Simulation summary

Crystal	Space group	Functional	Result
YB2C2	I4/mcm	DFT (r2SCAN)	electrons per atom (filled shells, Y 4d) 1.8; band centre from the Fermi level (filled shells, Y 4d) -4.66 eV; electrons per atom (filled shells, B 2p) 2.3; electrons per atom (filled shells, C 2p) 3.4; band centre from the Fermi level (filled shells, C 2p) -5.64 eV
Sm3MnGaS7	P63	DFT (r2SCAN)	electrons per atom (filled shells, Sm 5d) 1.8; electrons per atom (filled shells, Mn 3d) 5.3; band centre from the valence band top (filled shells, Mn 3d) -2.71 eV; electrons per atom (filled shells, Ga 4s) 0.9; band centre from the valence band top (filled shells, Ga 4s) -8.18 eV; electrons per atom (filled shells, Ga 4p) 1.7
Y7Pt5In6Ge3	P-6	DFT (r2SCAN)	electrons per atom (filled shells, Y 4d) 2.0; band centre from the Fermi level (filled shells, Y 4d) -2.51 eV; electrons per atom (filled shells, Pt 5d) 9.0; band centre from the Fermi level (filled shells, Pt 5d) -3.64 eV; electrons per atom (filled shells, In 5s) 1.1; band centre from the Fermi level (filled shells, In 5s) -5.95 eV
LaYCo8B2	P6/mmm	DFT (r2SCAN)	electrons per atom (filled shells, Co 3d) 7.8; band centre from the Fermi level (filled shells, Co 3d) -2.38 eV; electrons per atom (filled shells, B 2p) 2.7; band centre from the Fermi level (filled shells, B 2p) -4.19 eV
Pd8Sn2B	Immm	DFT (r2SCAN)	electrons per atom (filled shells, Pd 4d) 9.3; band centre from the Fermi level (filled shells, Pd 4d) -2.97 eV; electrons per atom (filled shells, Sn 5s) 1.3; band centre from the Fermi level (filled shells, Sn 5s) -8.13 eV; electrons per atom (filled shells, Sn 5p) 2.5; band centre from the Fermi level (filled shells, Sn 5p) -4.04 eV
La4AuGaN	Cmcm	DFT (r2SCAN)	electrons per atom (filled shells, La 5d) 1.9; band centre from the Fermi level (filled shells, La 5d) -1.73 eV; electrons per atom (filled shells, La 4f) 0.2; band centre from the Fermi level (filled shells, La 4f) -1.79 eV; electrons per atom (filled shells, Au 5d) 9.5; band centre from the Fermi level (filled shells, Au 5d) -4.66 eV
Cu2PdTe6	P-31m	r2SCAN+rVV10	electrons per atom (filled shells, Cu 3d) 9.7; band centre from the Fermi level (filled shells, Cu 3d) -3.31 eV; electrons per atom (filled shells, Pd 4d) 9.1; band centre from the Fermi level (filled shells, Pd 4d) -3.85 eV; electrons per atom (filled shells, Te 5s) 1.9; band centre from the Fermi level (filled shells, Te 5s) -11.56 eV
YZr4Ir5	P4/mmm	DFT (r2SCAN)	electrons per atom (filled shells, Y 4d) 2.1; band centre from the Fermi level (filled shells, Y 4d) -2.71 eV; electrons per atom (filled shells, Zr 4d) 2.9; band centre from the Fermi level (filled shells, Zr 4d) -3.61 eV; electrons per atom (filled shells, Ir 5d) 8.0; band centre from the Fermi level (filled shells, Ir 5d) -3.34 eV
HfIr6Ga5	Immm	DFT (r2SCAN)	electrons per atom (filled shells, Hf 5d) 3.0; band centre from the Fermi level (filled shells, Hf 5d) -4.06 eV; electrons per atom (filled shells, Ir 5d) 8.1; band centre from the Fermi level (filled shells, Ir 5d) -3.24 eV; electrons per atom (filled shells, Ga 4s) 1.0; band centre from the Fermi level (filled shells, Ga 4s) -8.30 eV
δ-WN	P-6m2	DFT (r2SCAN)	electrons per atom (filled shells, W 5d) 4.3; band centre from the Fermi level (filled shells, W 5d) -5.04 eV; electrons per atom (filled shells, N 2p) 4.1; band centre from the Fermi level (filled shells, N 2p) -7.49 eV
C36 ThMg2	P63/mmc	DFT (r2SCAN)	electrons per atom (filled shells, Th 6d) 3.8; band centre from the Fermi level (filled shells, Th 6d) -1.35 eV; electrons per atom (filled shells, Th 5f) 0.3; band centre from the Fermi level (filled shells, Th 5f) -0.76 eV
CaPdGaSn	R3m	DFT (r2SCAN)	electrons per atom (filled shells, Sn 5s) 1.5; band centre from the Fermi level (filled shells, Sn 5s) -7.15 eV; electrons per atom (filled shells, Sn 5p) 2.9; band centre from the Fermi level (filled shells, Sn 5p) -2.55 eV
YPd2ZnGa2	P-3m1	DFT (r2SCAN)	electrons per atom (filled shells, Ga 4s) 1.3; band centre from the Fermi level (filled shells, Ga 4s) -6.71 eV; electrons per atom (filled shells, Ga 4p) 2.4; band centre from the Fermi level (filled shells, Ga 4p) -2.85 eV
Cs2SrBrCl3	Immm	r2SCAN+rVV10	electrons per atom (filled shells, Cs 5p) 6.0; band centre from the valence band top (filled shells, Cs 5p) -6.21 eV; electrons per atom (filled shells, Br 4p) 5.8; band centre from the valence band top (filled shells, Br 4p) -0.92 eV; electrons per atom (filled shells, Cl 3p) 5.8; band centre from the valence band top (filled shells, Cl 3p) -0.61 eV
Ni5Cu2SiB2	P4/mbm	DFT (r2SCAN)	electrons per atom (filled shells, Ni 3d) 8.9; band centre from the Fermi level (filled shells, Ni 3d) -2.57 eV; electrons per atom (filled shells, Cu 3d) 9.7; band centre from the Fermi level (filled shells, Cu 3d) -2.90 eV; electrons per atom (filled shells, Si 3p) 3.1; band centre from the Fermi level (filled shells, Si 3p) -4.99 eV
NaCu3Te2	R-3m	DFT (r2SCAN)	electrons per atom (filled shells, Cu 3d) 9.8; band centre from the valence band top (filled shells, Cu 3d) -2.80 eV; electrons per atom (filled shells, Te 5s) 1.8; band centre from the valence band top (filled shells, Te 5s) -11.83 eV; electrons per atom (filled shells, Te 5p) 4.9; band centre from the valence band top (filled shells, Te 5p) -3.38 eV
NbMoSi	Pnma	DFT (r2SCAN)	electrons per atom (filled shells, Nb 4d) 4.3; band centre from the Fermi level (filled shells, Nb 4d) -2.75 eV; electrons per atom (filled shells, Mo 4d) 5.4; band centre from the Fermi level (filled shells, Mo 4d) -2.97 eV; electrons per atom (filled shells, Si 3p) 2.8; band centre from the Fermi level (filled shells, Si 3p) -4.01 eV
SrRuO4F	C2/m	DFT (r2SCAN)	electrons per atom (filled shells, Ru 4d) 5.2; band centre from the valence band top (filled shells, Ru 4d) -6.55 eV; electrons per atom (filled shells, O 2p) 4.7; band centre from the valence band top (filled shells, O 2p) -3.80 eV; electrons per atom (filled shells, F 2p) 5.7; band centre from the valence band top (filled shells, F 2p) -3.40 eV
As2Se2Cl	P-1	r2SCAN+rVV10	electrons per atom (filled shells, As 4s) 1.8; band centre from the valence band top (filled shells, As 4s) -9.99 eV; electrons per atom (filled shells, As 4p) 2.8; electrons per atom (filled shells, Se 4p) 4.3; band centre from the valence band top (filled shells, Se 4p) -2.30 eV; electrons per atom (filled shells, Cl 3p) 5.3
Cu2NiTi3S8	R-3m	DFT (r2SCAN)	electrons per atom (filled shells, S 3p) 4.7; band centre from the Fermi level (filled shells, S 3p) -3.65 eV
AmClF	P4/nmm	DFT (r2SCAN)	electrons per atom (filled shells, Am 6d) 0.8; band centre from the valence band top (filled shells, Am 6d) -6.72 eV; electrons per atom (filled shells, Am 5f) 7.0; band centre from the valence band top (filled shells, Am 5f) -0.15 eV; electrons per atom (filled shells, Cl 3p) 5.3; band centre from the valence band top (filled shells, Cl 3p) -5.75 eV
Ag2PSe4	Cmcm	DFT (r2SCAN)	electrons per atom (filled shells, Ag 4d) 9.8; band centre from the Fermi level (filled shells, Ag 4d) -3.62 eV; electrons per atom (filled shells, P 3p) 3.0; electrons per atom (filled shells, Se 4p) 4.5; band centre from the Fermi level (filled shells, Se 4p) -2.62 eV
Cs2MnGeCl6	Fm-3m	r2SCAN+U+rVV10	electrons per atom (filled shells, Cs 5p) 6.0; band centre from the valence band top (filled shells, Cs 5p) -7.17 eV; electrons per atom (filled shells, Mn 3d) 5.2; band centre from the valence band top (filled shells, Mn 3d) -3.41 eV; electrons per atom (filled shells, Ge 4s) 1.9; band centre from the valence band top (filled shells, Ge 4s) -6.00 eV
Ca2TaVO6	P-1	r2SCAN+U	electrons per atom (filled shells, Ta 5d) 2.4; band centre from the valence band top (filled shells, Ta 5d) -5.56 eV; electrons per atom (filled shells, V 3d) 3.1; band centre from the valence band top (filled shells, V 3d) -2.39 eV; electrons per atom (filled shells, O 2p) 5.1; band centre from the valence band top (filled shells, O 2p) -4.07 eV